Task: estimate the RPBE + a wind-force scattering model result for the jump of one solute In atom into a neighboring Mo vacancy in Mo (molybdenum) (Im-3m) (hop length 2.73 Å, hop vector (0.5, 0.5, 0.5) in units of the lattice vectors a, b, c) (remark: the same calculation in r2SCAN missed its lab check; its sign is often wrong in transition metals).
Answer: electron-wind coefficient K, the wind's effective charge times the resistivity (negative if pushed along the electron flow) (current along the jump) 33 μΩ cm

Q: What does PBEsol + a wind-force scattering model give for the jump of one host Al atom into a neighboring Al vacancy in PdAl (P213) (3.01 Å jump with fractional vector -0.19, 0.31, 0.5) (remark: the same calculation in r2SCAN missed its lab check; its sign is often wrong in transition metals)?
A: The electron-wind coefficient K, the wind's effective charge times the resistivity (negative if pushed along the electron flow) (current along the jump) is -76 μΩ cm.

Task: estimate the RPBE + a wind-force scattering model result for the jump of one solute Mn atom into a neighboring Cu vacancy in Cu (copper) (Fm-3m) (hop length 2.53 Å, hop vector (0, 0.5, 0.5) in units of the lattice vectors a, b, c) (remark: the same calculation in r2SCAN missed its lab check; the functionals differ widely).
Answer: electron-wind coefficient K, the wind's effective charge times the resistivity (negative if pushed along the electron flow) (current along the jump) -60 μΩ cm

Task: estimate the LAK + a wind-force scattering model result for the jump of one solute Mg atom into a neighboring Ta vacancy in Ta (Im-3m) (2.86 Å jump with fractional vector 0.5, 0.5, 0.5) (remark: the same calculation in r2SCAN missed its lab check; its sign is often wrong in transition metals).
Answer: electron-wind coefficient K, the wind's effective charge times the resistivity (negative if pushed along the electron flow) (current along the jump) 25 μΩ cm

Q: What does r2SCAN + a wind-force scattering model give for the jump of one solute Mg atom into a neighboring Al vacancy in Al (aluminium) (Fm-3m) (hop length 2.83 Å, hop vector (0, 0.5, 0.5) in units of the lattice vectors a, b, c) (remark: this method missed its lab check; the calculated sign isn't robust)?
A: The electron-wind coefficient K, the wind's effective charge times the resistivity (negative if pushed along the electron flow) (current along the jump) is 4 μΩ cm.

Task: estimate the PBEsol + a wind-force scattering model result for the jump of one solute Rh atom into a neighboring Ru vacancy in Ru (P63/mmc) (2.64 Å jump with fractional vector 0.33, 0.67, 0.5) (remark: the same calculation in r2SCAN missed its lab check; its sign is often wrong in transition metals).
Answer: electron-wind coefficient K, the wind's effective charge times the resistivity (negative if pushed along the electron flow) (current along the jump) 53 μΩ cm

Q: What does RPBE + a wind-force scattering model give for the jump of one host Hf atom into a neighboring Hf vacancy in HfSi₂ (hafnium disilicide) (Cmcm) (hop length 3.58 Å, hop vector (0, -0.21, -0.5) in units of the lattice vectors a, b, c) (remark: the same calculation in r2SCAN missed its lab check; another atom leaves its site on the way; its sign is often wrong in transition metals)?
A: The electron-wind coefficient K, the wind's effective charge times the resistivity (negative if pushed along the electron flow) (current along the jump) is 23 μΩ cm.

Task: estimate the r2SCAN + a wind-force scattering model result for the jump of one host Zr atom into a neighboring Zr vacancy in ZrSi₂ (zirconium disilicide) (Cmcm) (hop length 3.69 Å, hop vector (-1, 0, 0) in units of the lattice vectors a, b, c) (remark: this method missed its lab check; its sign is often wrong in transition metals).
Answer: electron-wind coefficient K, the wind's effective charge times the resistivity (negative if pushed along the electron flow) (current along the jump) -204 μΩ cm

Q: What does r2SCAN + a wind-force scattering model give for the jump of one host Al atom into a neighboring Al vacancy in AuAl₂ (gold dialuminide) (Fm-3m) (hop length 3.01 Å, hop vector (0, 0, 0.5) in units of the lattice vectors a, b, c) (remark: this method missed its lab check)?
A: The electron-wind coefficient K, the wind's effective charge times the resistivity (negative if pushed along the electron flow) (current along the jump) is -72 μΩ cm.

Task: estimate the PBEsol + a wind-force scattering model result for the jump of one host Rh atom into a neighboring Rh vacancy in Rh (Fm-3m) (2.69 Å jump with fractional vector 0, 0.5, 0.5) (remark: the same calculation in r2SCAN missed its lab check; the calculated sign isn't robust; its sign is often wrong in transition metals).
Answer: electron-wind coefficient K, the wind's effective charge times the resistivity (negative if pushed along the electron flow) (current along the jump) -10 μΩ cm

Q: What does LAK + a wind-force scattering model give for the jump of one host Al atom into a neighboring Al vacancy in RhAl (rhodium aluminide) (Pm-3m) (hop length 2.98 Å, hop vector (1, 0, 0) in units of the lattice vectors a, b, c) (remark: the same calculation in r2SCAN missed its lab check; the calculated sign isn't robust; its sign is often wrong in transition metals)?
A: The electron-wind coefficient K, the wind's effective charge times the resistivity (negative if pushed along the electron flow) (current along the jump) is -8 μΩ cm.

Q: What does r2SCAN + a wind-force scattering model give for the jump of one host Al atom into a neighboring Al vacancy in Al5W (P6322) (2.79 Å jump with fractional vector 0.33, 0.66, 0, from the 6g Al site to an equivalent one) (remark: this method missed its lab check; the scattering model may not suit this case; its sign is often wrong in transition metals)?
A: The electron-wind coefficient K, the wind's effective charge times the resistivity (negative if pushed along the electron flow) (current along the jump) is -32 μΩ cm.